* Sc5SbTe4 (I4/m), neutral C interstitial, 30-atom cell, from the pure elements: PET-MAD-S 1.6 (machine-learned potential) defect formation enthalpy ΔHf 1.64 eV
* Sc6GeS5 (C2/m), B-for-S substitution (site 3 of 3), site fraction 1/20: MACE-MPA-0 (machine-learned potential) substitutional energy 2.48 eV
* β-TaNO (P21/c), Re substituting for Ta, 1 in 8: HSE06 calculated widest DOS gap near the Fermi level EF 1.848 eV, calculated energy gap between occupied and unoccupied states 1.848 eV, net spin magnetization integrated over the cell 2 μB, largest single-site spin moment (m_max) 1.634 μB; vs measured: undoped TaNO (P21/c): band gap = 2.5 eV (approximate value)
* Sc-Pt-Au-Zn compound Sc4PtAu2Zn (R-3m), Cu-for-Pt substitution, site fraction 1/4: r2SCAN substitutional energy 2.19 eV
* Ag-Cu-Al compound AgCuAl4 (P3m1): r2SCAN+rVV10 V/N 15.3 Å3/atom
* Yb-Pd-Tl compound YbPdTl (P31m): HSE06 electronic density of states near the Fermi level (within about 0.4 eV) 0.404 states/eV per atom
* radium aluminum telluride (RaAl2Te4) (I422), Cs-for-Ra substitution, site fraction 1/4: r2SCAN+rVV10 substitutional energy 2.71 eV
* iron aluminum silicide (Fe3Al2Si) (P63/mmc), neutral vacancy on the Fe sublattice, simulation box of 36 atoms: LDA electronic density of states near the Fermi level (within about 0.4 eV) 0.795 states/eV per atom, spin polarization near EF -23.09 %, net spin magnetization integrated over the cell 20.43 μB, largest single-site spin moment (m_max) 1.353 μB
* Al5NP4 (I-4), neutral N antisite on the P site, simulation box of 30 atoms: LAK calculated widest DOS gap near the Fermi level EF 2.238 eV, calculated energy gap between occupied and unoccupied states 2.238 eV
* YGe2TaO8 (I-4), neutral Ge vacancy (site 2 of 2), 24-atom cell: r2SCAN net spin magnetization integrated over the cell 4 μB, largest single-site spin moment (m_max) 0.679 μB
* Ca2GeSiN4 (I-4), Bi-for-Si substitution, site fraction 1/4: r2SCAN net spin magnetization integrated over the cell 1 μB, largest single-site spin moment (m_max) 0.164 μB
* zirconium tantalum selenide (ZrTaSe4) (P-3m1): r2SCAN+D3(BJ) lattice parameter a 3.634 Å, unit-cell edge length c 12.39 Å
* Sc-Ag compound Sc2Ag3 (I4/mmm): LDA electronic density of states near the Fermi level (within about 0.2 eV) 0.713 states/eV per atom
* lanthanum manganese ruthenium phosphide (LaMnRuP2) (I-4m2): PBEsol V/N 16.2 Å3/atom
* scandium nickel gallium silicide (Sc4Ni4GaSi3) (P2/m): r2SCAN+rVV10 (remark: doubtful: it includes the strain energy of another functional's geometry) formation energy -0.76 eV atom⁻¹
* TiTeSe4O12 (P-1): r2SCAN median optical transition energy E_med 6.375 eV
* corundum-type indium(III) sulfide, As-for-In substitution, site fraction 1/12: PBEsol substitutional energy 1.42 eV
* Pt2Ag3 (R-3m), (10-11) surface, 7.2 Å film: EAM (force field) specific surface energy 1.60 J/m²
* CoCu3Al5 (I-4m2), (100) surface, 8.0 Å film: HSE06 electronic density of states near the Fermi level (within about 0.2 eV) 0.257 states/eV per atom, spin polarization near EF -10.81 %, largest single-site spin moment (m_max) 1.708 μB
* Al2SiSe (110) (I-42d), film thickness 8.0 Å: HSE06 electron affinity (EA) 4.08 eV
* Ge8S3Te5 (Pm), neutral Ge-on-Te antisite (site 1 of 5), 32-atom cell, from the pure elements: r2SCAN (remark: doubtful: it includes the strain energy of another functional's geometry) defect formation enthalpy ΔHf 1.23 eV
* Ti-Cu-Al compound TiCuAl (P-6m2), (11-20) surface plane, film thickness 10.5 Å: PBEsol work function 4.44 eV
* BiAsS3 (Pnma): LDA CBM effective mass 0.20 m_e
* Ba-Ag-Sn compound Ba3Ag2Sn2 (C2/m): r2SCAN calculated E_gap 0.00 eV
* Sc5Bi3O4S8 (Imm2): HSE06+D3(BJ) calculated E_gap 0.56 eV
* Ga3As2Sb (R3), neutral native Sb interstitial, 24 atoms per supercell, pure elements as reference: r2SCAN defect formation enthalpy ΔHf 3.73 eV
* Hf-Pt-Cu compound HfPt2Cu (I4/mmm), (100) surface plane, film thickness 7.9 Å: r2SCAN+SOC electronic density of states near the Fermi level (within about 0.2 eV) 0.783 states/eV per atom
* Mn-Rh-Ga compound MnRh2Ga (Fm-3m), Cu-for-Mn substitution, site fraction 1/8: r2SCAN+rVV10 electronic density of states near the Fermi level (within about 0.4 eV) 0.558 states/eV per atom, spin polarization near EF 51.55 %, net spin magnetization integrated over the cell 31.54 μB, largest single-site spin moment (m_max) 3.848 μB
* Fe-Ir-Ni compound FeIr2Ni8 (C2/m), (110) surface plane, film thickness 10.3 Å: PBEsol electronic density of states near the Fermi level (within about 0.2 eV) 1.486 states/eV per atom, spin polarization near EF -26.27 %, largest single-site spin moment (m_max) 2.934 μB
* plutonium iridium rhodium boride (Pu2Ir3Rh3B4) (P6/mmm), Zr-for-Pu substitution (next to 6 B, 2 Pu and 12 Rh), site fraction 1/4: PBEsol (remark: doubtful) largest single-site spin moment (m_max) 4.729 μB
* Sc-Zr-Ir-Ag compound ScZrIrAg (F-43m), (110) surface plane, film thickness 7.0 Å: r2SCAN+SOC work function 3.87 eV
* calcium aluminum tantalum oxide (Ca2AlTaO6) (P21/c): SCAN+rVV10 calculated widest DOS gap near the Fermi level EF 4.728 eV, calculated energy gap between occupied and unoccupied states 4.728 eV